At the optB86b-vdW on r²SCAN geometries level, Li migration by the interstitial mechanism in IrO2 (P42/mnm) (remark: not checked against measurements) shows a migration energy along [001] of 0.20 eV, an Em (3D) of 2.00 eV and a formation energy of the highest transition state for Li migration, referenced to bulk Li of -1.08 eV.
According to PBEsol, diffusion of the interstitial C along the coincidence interface of Si-terminated CoSi2(111) with Si-terminated 3C-SiC(111) (9:13 supercell match, relative rotation 13.9°, with the strain (1.5% and 1.5%) applied to SiC) (remark: the same calculation in r2SCAN missed its lab check; an idealized interface) has a migration barrier along [-101] of 2.85 eV and a migration barrier along [1-21] of 2.85 eV.
According to rev-vdW-DF2, diffusion of the pair of substitutional S and a vacancy on Si sites along the coincidence interface of tetragonal MoSi2(110) with two sheets of graphene (supercell with 4:13 surface unit cells, rotation angle 13.9°, in-plane strains in graphene of 2.1% and 1.8%) (remark: the same calculation in r2SCAN missed its lab check; an idealized interface) has a migration barrier along [-111] of 0.87 eV, a migration barrier in the plane, perpendicular to [-111] of 0.87 eV and a lowest-direction migration energy relative to bulk of -0.21 eV.
According to PBEsol, Mo migration by the interstitial mechanism in wurtzite GaN (P63mc) (path: the lowest for long-range travel within one plane, charge +2) (remark: not checked against measurements) has a migration energy ΔEm of 1.28 eV.
According to PBEsol on r²SCAN geometries, aluminum diffusing by the vacancy mechanism in VN (P-6m2) (initial configuration Al on N site plus V(N), ground-state pair has Al shifted to the V site) (remark: not checked against measurements; a structure wasn't relaxed in its final electronic state; an upper bound; activation energies built on it missed their lab check) has an Em in the (001) plane of 3.02 eV, an upper limit on the migration energy for diffusion in all three dimensions of 3.22 eV and a maximum saddle-point energy of the dopant-moving jumps, with the lowest dopant–vacancy pair as zero of 1.93 eV.
At the r2SCAN level, diffusion of the pair of substitutional P and a vacancy on Si sites along the coincidence interface of C54 TiSi2(001) with Si-terminated 3C-SiC(111) (surface unit cell ratio 3:7, rotation angle 10.7°, SiC strain 1.6% and 1%, axis convention a < b < c) (remark: this method missed its lab check; an idealized interface) shows a migration barrier along [110] of 1.98 eV, a migration barrier in the plane, perpendicular to [110] of 1.98 eV, a lowest-direction migration energy relative to bulk of 1.37 eV and a migration barrier in the easiest direction minus the bulk's, plus the segregation energy of -0.86 eV.
According to optB86b-vdW on r²SCAN geometries, beryllium diffusing by the vacancy mechanism in NiSi (Pnma) (Si-substitutional, in a pair with V_Si, axes chosen so that c > a > b) (remark: not checked against measurements; activation energies built on it missed their lab check) has a migration energy along [010] of 0.92 eV, an upper limit on the migration energy for diffusion in all three dimensions of 1.47 eV and a maximum saddle-point energy of the dopant-moving jumps, with the lowest dopant–vacancy pair as zero of 0.92 eV.
According to RPBE on r²SCAN geometries, iridium diffusing by the vacancy mechanism in TiC (Fm-3m) (replacing titanium, with a titanium-site vacancy as its partner) (remark: not checked against measurements; activation energies built on it missed their lab check) has an Em (3D) of 6.43 eV and a maximum saddle-point energy of the dopant-moving jumps, with the lowest dopant–vacancy pair as zero of 6.38 eV.
At the RPBE on r²SCAN geometries level, tin diffusing by the vacancy mechanism in Nb2N (P-31m) (replacing niobium, with a niobium-site vacancy as its partner) (remark: not checked against measurements; activation energies built on it missed their lab check) shows an Em in the (001) plane of 3.36 eV, an upper limit on the migration energy for diffusion in all three dimensions of 3.76 eV and a maximum saddle-point energy of the dopant-moving jumps, with the lowest dopant–vacancy pair as zero of 1.04 eV.
At the optB86b-vdW on r²SCAN geometries level, iron diffusing by the vacancy mechanism in MoP (P-6m2) (replacing phosphorus, with a phosphorus-site vacancy as its partner) (remark: not checked against measurements; an upper bound; activation energies built on it missed their lab check) shows an Em in the (001) plane of 1.82 eV, an upper limit on the migration energy for diffusion in all three dimensions of 3.45 eV and a maximum saddle-point energy of the dopant-moving jumps, with the lowest dopant–vacancy pair as zero of 0.65 eV.
At the r2SCAN level, diffusion of the pair of substitutional P and a vacancy on Rh sites in bulk CsCl-type RhAl (remark: not checked against measurements) shows an activation barrier for migration of 3.53 eV.
At the optB86b-vdW on r²SCAN geometries level, hafnium diffusing by the vacancy mechanism in Au (Fm-3m) (replacing gold, with a gold-site vacancy as its partner) (remark: not checked against measurements) shows an Em (3D) of 1.46 eV, a maximum saddle-point energy of the dopant-moving jumps, with the lowest dopant–vacancy pair as zero of 1.46 eV and an impurity–vacancy binding energy (positive if attractive) of 0.05 eV.